DFT results

With ωB97M-V/SMD//B3LYP-D4, we obtain for H2F3⁻-mediated Si–Si scission of SiH3-SiH3 (a cluster representing silicon) in aqueous medium (3 added explicit waters, c(etchant) = 1 mol/L, along the associative path) (remark: this method missed its lab check) a Gibbs free energy barrier at 25 °C (largest rise from the reactants or any preceding minimum) of 89.8 kJ/mol, a log10 of the per-bond transition state theory rate in s⁻¹ at 25 °C in 1 M etchant of -2.9 and a log10 of the dilute-limit bimolecular TST rate constant per bond in M⁻¹ s⁻¹ at 25 °C of -2.9.
With ωB97M-V/C-PCM//B3LYP-D4, we obtain for the aqueous cleavage of the Si-C bond of SiF3-CH3 (a cluster model of a low-k organosilicate) by H3PO4 (3 further explicit waters, etchant at 1 mol/L, associative path) (remark: this method missed its lab check) a Gibbs free energy barrier at 25 °C (largest rise from the reactants or any preceding minimum) of 162.8 kJ/mol and a log10 of the per-bond transition state theory rate in s⁻¹ at 25 °C in 1 M etchant of -15.7.
Calculations on the aqueous oxidation of the In-As bond of InCl2(H2O)-AsH2 (a cluster model of InAs) by H2O2 (3 further explicit waters, etchant at 1 mol/L, multistep oxidation) with PBE0-D3(BJ)/SMD//B3LYP-D4 (remark: this method missed its lab check; B3LYP-D4 and ωB97M-V disagree, so the saddle may be misplaced; the metal has fewer neighbors than in many solids, so may react far more easily than its film; the metal may hold too few waters; ωB97M-V's barriers on metals are below measured ones) yield a Gibbs free energy barrier at 25 °C (largest rise from the reactants or any preceding minimum) of 87.3 kJ/mol and a log10 of the per-bond transition state theory rate in s⁻¹ at 25 °C in 1 M etchant of -2.5.
Calculations on the cleavage of the Ge–H bond in the SiGe cluster model Ge(SiH3)(OH)2-H by aqueous F⁻ (3 added explicit waters, c(etchant) = 1 mol/L, along the associative path) with DLPNO-CCSD(T)/CBS//B3LYP-D4 plus ωB97M-V/SMD solvation (remark: this method missed its lab check; ωB97M-V's barriers for Ge and SiGe are far above those from measured etch rates) yield a Gibbs free energy barrier at 25 °C (largest rise from the reactants or any preceding minimum) of 144.2 kJ/mol and a log10 of the per-bond transition state theory rate in s⁻¹ at 25 °C in 1 M etchant of -12.5.
With PBE0-D3(BJ)/SMD//B3LYP-D4, we obtain for the aqueous cleavage of the Ge-N bond of Ge(OH)3-NHGeH3 (a cluster model of germanium oxynitride) by acid hydrolysis with H3O⁺ (3 added explicit waters, c(etchant) = 1 mol/L, along the associative path) (remark: this method missed its lab check) a Gibbs free energy barrier at 25 °C (largest rise from the reactants or any preceding minimum) of 43.5 kJ/mol and a log10 of the per-bond transition state theory rate in s⁻¹ at 25 °C in 1 M etchant of 5.2.
With LC-ωPBE-D3(BJ)/SMD//B3LYP-D4, we obtain for Ge–Si bond cleavage in GeH(GeH3)2-SiH3 (a cluster model of SiGe) by HF in aqueous solution (3 extra explicit H2O, [etchant] = 1 M, direct route, no adduct) (remark: this method missed its lab check; ωB97M-V's barriers for Ge and SiGe are far above those from measured etch rates) a Gibbs free energy barrier at 25 °C (largest rise from the reactants or any preceding minimum) of 201.0 kJ/mol and a log10 of the per-bond transition state theory rate in s⁻¹ at 25 °C in 1 M etchant of -22.4.
Calculations on the cleavage of the B–O bond in the borosilicate glass model cluster B(OH)F–OSi(OH)3 by aqueous F⁻ (3 additional explicit H₂O, etchant at 1 mol L⁻¹, alternative pathway (associative) rather than the lowest found) with ωB97M-V/C-PCM//B3LYP-D4 (remark: this method missed its lab check) yield a Gibbs free energy barrier at 25 °C (largest rise from the reactants or any preceding minimum) of 106.2 kJ/mol.
With DLPNO-CCSD(T)/CBS//B3LYP-D4 plus ωB97M-V/SMD solvation, we obtain for the aqueous oxidation of the Si-Si bond of SiF3-SiH3 (a cluster model of silicon) by H2O2 (3 further explicit waters, etchant at 1 mol/L, multistep oxidation) (remark: this method missed its lab check) a Gibbs free energy barrier at 25 °C (largest rise from the reactants or any preceding minimum) of 65.4 kJ/mol and a log10 of the per-bond transition state theory rate in s⁻¹ at 25 °C in 1 M etchant of 1.3.
Calculations on the aqueous cleavage of the Si-O bond of Si(OH)-O at a corner of the prism Si6O9, on the edge between its two triangles, whose other corners bear H (a cluster model of SiO2) by HF2⁻ (3 added explicit waters, c(etchant) = 1 mol/L, along the associative path) with PBE0-D3(BJ)/SMD//B3LYP-D4 (remark: this method missed its lab check) yield a Gibbs free energy barrier at 25 °C (largest rise from the reactants or any preceding minimum) of 65.0 kJ/mol and a log10 of the per-bond transition state theory rate in s⁻¹ at 25 °C in 1 M etchant of 1.4.
Calculations on Ge-Si bond breaking by OH⁻(aq) in SiGe modeled as a GeHF2-SiH3 cluster (3 added explicit waters, c(etchant) = 1 mol/L, along the associative path) with ωB97M-V/SMD//B3LYP-D4 (remark: this method missed its lab check; rough, as its top isn't a saddle; ωB97M-V's barriers for Ge and SiGe are far above those from measured etch rates) yield a Gibbs free energy barrier at 25 °C (largest rise from the reactants or any preceding minimum) of 131.6 kJ/mol, a log10 of the per-bond transition state theory rate in s⁻¹ at 25 °C in 1 M etchant of -10.3 and a log10 of the dilute-limit bimolecular TST rate constant per bond in M⁻¹ s⁻¹ at 25 °C of -1.5.
With LC-ωPBE-D3(BJ)/SMD//B3LYP-D4, we obtain for Ga-As bond breaking by HF2⁻(aq) in GaAs modeled as a Ga(OH)2(H2O)-AsH2 cluster (microsolvated by 3 extra waters, 1 mol/L etchant, metal binds the entering ligand first) (remark: this method missed its lab check; the metal has fewer neighbors than in many solids, so may react far more easily than its film; the metal may hold too few waters; ωB97M-V's barriers on metals are below measured ones) an activation free energy at 25 °C (largest rise from the reactants or any earlier minimum, on or off the pathway) of 65.0 kJ/mol and a log10 of the per-bond transition state theory rate in s⁻¹ at 25 °C in 1 M etchant of 1.4.
With LC-ωPBE-D3(BJ)/SMD//B3LYP-D4, we obtain for hydrolysis of the Si–O bond in the SiO2 cluster model Si(OSiH3)2(OH)-OSiH3 by H2O in aqueous solution (3 additional explicit water molecules, pure water, associative mechanism) (remark: this method missed its lab check) a Gibbs free energy barrier at 25 °C (largest rise from the reactants or any preceding minimum) of 82.1 kJ/mol and a log10 k (Eyring, per bond, k in s⁻¹, 25 °C, pure water) of -1.6.
Calculations on the aqueous cleavage of the Ge-Si bond of Ge(OSiH3)2(SiH3)-SiH3 (a cluster model of SiGe under its native oxide) by OH⁻ (3 further explicit waters, etchant at 1 mol/L, associative path) with PBE0-D3(BJ)/SMD//B3LYP-D4 (remark: this method missed its lab check; rough, as its top isn't a saddle; ωB97M-V's barriers for Ge and SiGe are far above those from measured etch rates) yield a Gibbs free energy barrier at 25 °C (largest rise from the reactants or any preceding minimum) of 74.6 kJ/mol and a log10 of the per-bond transition state theory rate in s⁻¹ at 25 °C in 1 M etchant of -0.3.
Calculations on the aqueous oxidation of the Si-H bond of Si(OSiH3)(SiH3)(OH)-H (a cluster model of silicon with oxygen) by H2O2 (3 additional explicit water molecules, 1 M etchant, stepwise oxidation) with LC-ωPBE-D3(BJ)/SMD//B3LYP-D4 (remark: this method missed its lab check) yield a Gibbs free energy barrier at 25 °C (largest rise from the reactants or any preceding minimum) of 136.7 kJ/mol and a log10 of the per-bond transition state theory rate in s⁻¹ at 25 °C in 1 M etchant of -11.2.
With ωB97M-V/SMD//B3LYP-D4, we obtain for Si–Si bond scission by HF2⁻ in water for the silicon model cluster SiH2F–SiH3 (3 additional explicit H₂O, etchant at 1 mol L⁻¹, alternative pathway (associative) rather than the lowest found) (remark: this method missed its lab check; rough, as a constrained structure stands in for a saddle) a Gibbs free energy barrier at 25 °C (largest rise from the reactants or any preceding minimum) of 70.4 kJ/mol.
With PBE0-D3(BJ)/SMD//B3LYP-D4, we obtain for the attack of NH3 on Sn(CH3)(OH)2-OSn(OH)2CH3 (a cluster representing a tin-oxo resist) that breaks the Sn–O bond in water (pathway other than the lowest located, new ligand first coordinates at the metal center, 3 additional waters treated explicitly, 1 molar etchant) (remark: this method missed its lab check; the metal has fewer neighbors than in many solids, so may react far more easily than its film; the metal may hold too few waters; ωB97M-V's barriers on metals are below measured ones; forms with a further bridge, which can be much lower, were left out) a Gibbs free energy barrier at 25 °C (largest rise from the reactants or any preceding minimum) of 26.4 kJ/mol.
With ωB97M-V/SMD//B3LYP-D4, we obtain for the aqueous cleavage of the Si-O bond of Si(NH2)2(OH)-OSiH3 (a cluster model of silicon oxynitride) by HF2⁻ (3 further explicit waters, etchant at 1 mol/L, associative path) (remark: this method missed its lab check; probably overstates the barrier, as another protonated group would leave first) a Gibbs free energy barrier at 25 °C (largest rise from the reactants or any preceding minimum) of 72.2 kJ/mol and a log10 of the per-bond transition state theory rate in s⁻¹ at 25 °C in 1 M etchant of 0.2.
With LC-ωPBE-D3(BJ)/SMD//B3LYP-D4, we obtain for Si–N bond cleavage in Si(CH3)2(NH2)-NHSiH3 (a cluster model of SiCN) by HF in aqueous solution (3 added explicit waters, c(etchant) = 1 mol/L, along the associative path) (remark: this method missed its lab check; probably overstates the barrier, as another protonated group would leave first; ωB97M-V's Si-N barriers are far below those from measured etch rates) a Gibbs free energy barrier at 25 °C (largest rise from the reactants or any preceding minimum) of 56.6 kJ/mol and a log10 of the per-bond transition state theory rate in s⁻¹ at 25 °C in 1 M etchant of 2.9.
With r2SCAN-D4/SMD//B3LYP-D4, we obtain for the Si–Si bond-breaking reaction of SiH2(SiH3)-SiH3, a cluster model for silicon, with HF plus HCl in water (3 additional explicit water molecules, 1 M preassociated etchant, direct pathway without adduct formation) (remark: this method missed its lab check) a Gibbs free energy barrier at 25 °C (largest rise from the reactants or any preceding minimum) of 133.1 kJ/mol and a log10 of the per-bond transition state theory rate in s⁻¹ at 25 °C with 1 M preformed etchant complex of -10.5.
Calculations on cleavage of the Si–O bond in Si(CH3)2(OH)-OSiH3, a molecular model of low-k organosilicate glass, by aqueous H3PO4 (3 additional explicit H₂O, etchant at 1 mol L⁻¹, alternative pathway (associative) rather than the lowest found) with ωB97M-V/C-PCM//B3LYP-D4 (remark: this method missed its lab check) yield a Gibbs free energy barrier at 25 °C (largest rise from the reactants or any preceding minimum) of 123.7 kJ/mol.
Calculations on the Si–N bond-breaking reaction of Si(OH)3-NHSiH3 (a cluster representing silicon nitride) with HF and H3PO4 in water (3 additional explicit water molecules, 1 M preassociated etchant, associative pathway) with PBE0-D3(BJ)/SMD//B3LYP-D4 (remark: this method missed its lab check; ωB97M-V's Si-N barriers are far below those from measured etch rates) yield a Gibbs free energy barrier at 25 °C (largest rise from the reactants or any preceding minimum) of 43.1 kJ/mol and a log10 of the per-bond transition state theory rate in s⁻¹ at 25 °C with 1 M preformed etchant complex of 5.2.
Calculations on the aqueous oxidation of the Si-As bond of Si(OH)3-AsH2 (a cluster model of arsenic-doped silicon) by peracetic acid (3 further explicit waters, etchant at 1 mol/L, multistep oxidation) with ωB97M-V/C-PCM//B3LYP-D4 (remark: this method missed its lab check; B3LYP-D4 and ωB97M-V disagree, so the saddle may be misplaced) yield a Gibbs free energy barrier at 25 °C (largest rise from the reactants or any preceding minimum) of 90.0 kJ/mol and a log10 of the per-bond transition state theory rate in s⁻¹ at 25 °C in 1 M etchant of -3.0.
With LC-ωPBE-D3(BJ)/SMD//B3LYP-D4, we obtain for the oxidation reaction between H2O2(aq) and the silicon-germanium bond of Si(OSiH3)3-GeH3 (cluster representation of SiGe with its native oxide on top) (3 further explicit waters, etchant at 1 mol/L, a second alternative to the lowest path found, one-step oxidation) (remark: this method missed its lab check; ωB97M-V's barriers for Ge and SiGe are far above those from measured etch rates) a Gibbs free energy barrier at 25 °C (largest rise from the reactants or any preceding minimum) of 139.3 kJ/mol.
Calculations on Ge-Cl cleavage by H2O(l) in Ge(OH)3-Cl (associative mechanism in pure water, 3 extra explicit H2O, alternative to the lowest-energy path found) with PBE0-D3(BJ)/SMD//B3LYP-D4 (remark: this method missed its lab check) yield a Gibbs free energy barrier at 25 °C (largest rise from the reactants or any preceding minimum) of 26.6 kJ/mol.